Calculated properties

Crystal  Case  Method  Remark  Reaction energy of ligand uptake [eV]
β-ZrF4(100)  reaction ZrCl3* + F* + SiCl4(g) → ZrCl4* + SiFCl3(g) at a top Zr atom (originally bonded to 6 F), 1.54 nm² cell  r2SCAN+rVV10  not checked against measurements; a state may be metastable  0.26
bare CoO(100)  reaction Co(acac)* + Hacac(g) → Co(acac)2* + H* (on O) at a top Co atom (originally bonded to 5 O), 1.42 nm² cell  r2SCAN+rVV10  not checked against measurements  -1.65